{"compound": "In2GaSb3", "space_group": "P3m1", "system": "neutral In vacancy (site 1 of 2), 24-atom cell, from the pure elements", "method": "vdW-DF-C09", "remark": "doubtful: it includes the strain energy of another functional's geometry", "defect formation enthalpy ΔHf [eV]": 1.97}
{"compound": "ZrGeO4", "system": "film, in (001) orientation,, about 11 Å thick, with Se for the outermost O", "method": "HSE06@PBE", "electron affinity χ [eV]": 4.01}
{"compound": "YSc2N3", "space_group": "P-3m1, no. 164", "system": "O dopant on a N site (next to 3 Sc and 3 Y), 1 in 12", "method": "DFT (PBEsol)", "density of electronic states g(E) within roughly 0.4 eV on either side of the Fermi level [states/eV per atom]": 0.087}
{"compound": "ZrMo2", "space_group": "I41/amd, no. 141", "system": "neutral Zr-site vacancy, under -0.8% of biaxial strain in the (001) plane, 24-atom cell", "method": "DFT-LDA", "density of electronic states g(E) within roughly 0.4 eV on either side of the Fermi level [states/eV per atom]": 0.864}
{"compound": "rutile HfO2 (100)", "system": "12.0 Å film", "method": "DFT-LDA", "E_vac − E_VBM [eV]": 8.01}
{"compound": "SnGeSiN4", "space_group": "Pm, no. 6", "system": "C dopant on a N site (site 8 of 8), 6.25% C", "method": "DFT (PBEsol)", "total spin moment per cell [μ_B]": 1, "maximum site-projected spin moment [μ_B]": 0.407}
{"compound": "PdTeSe", "space_group": "P3m1, no. 156", "method": "DFT (PBE)", "theoretical Eg [eV]": 0.00}
{"compound": "MgZn2O3 (010)", "space_group": "Cmc21, no. 36", "system": "17.0 Å film", "method": "DFT (PBE)", "electron affinity χ [eV]": 4.60}
{"compound": "BaSnS2", "space_group": "P21/c", "system": "La substituting for Ba, 1 in 8", "method": "DFT (PBE)", "cell parameter a [angstrom]": 6.086, "lattice constant b [angstrom]": 12.47, "unit-cell edge length c [angstrom]": 6.290, "average bond length at the dopant site (6 nearest neighbors) [angstrom]": 2.977, "relative change in mean atomic volume [%]": -1.839}
{"compound": "ordered W0.8Mo0.2S2", "space_group": "Cm, no. 8", "method": "rVV10", "cell parameter a [angstrom]": 12.56, "lattice constant b [angstrom]": 3.217, "unit-cell edge length c [angstrom]": 14.41}
{"compound": "ordered Ge0.5Si0.5O2 (100)", "space_group": "P-421m, no. 113", "system": "8.7 Å film", "method": "DFT (PBE)", "E_vac − E_VBM [eV]": 8.34}
{"compound": "La3InN", "space_group": "P4/mmm", "system": "Bi substituting for In, under -1.2% of biaxial strain in the (001) plane, 16.7% Bi", "method": "DFT (PBE)", "density of electronic states g(E) within roughly 0.4 eV on either side of the Fermi level [states/eV per atom]": 0.527}
{"compound": "Ta", "system": "(110) film, about 9 Å thick", "method": "DFT (PBE)", "electron work function [eV]": 4.80}
{"compound": "θ-Al2Cu (101)", "system": "11.3 Å film", "method": "DFT (PBE)", "remark": "doubtful: it includes the strain energy of another functional's geometry", "surface energy γ [J m⁻²]": 1.12}
{"compound": "molybdenite (MoS2)", "space_group": "P63/mmc, no. 194", "system": "neutral Mo-site vacancy, under +1% of biaxial strain in the (0001) plane, 24-atom cell, S-rich", "method": "DFT-LDA", "remark": "doubtful: it includes the strain energy of another functional's geometry", "defect formation enthalpy ΔHf [eV]": 3.84}
{"compound": "CdTiPAs", "space_group": "R3m, no. 160", "method": "DFT (PBE)", "remark": "doubtful: it includes the strain energy of another functional's geometry", "heat of formation [eV atom⁻¹]": -0.22}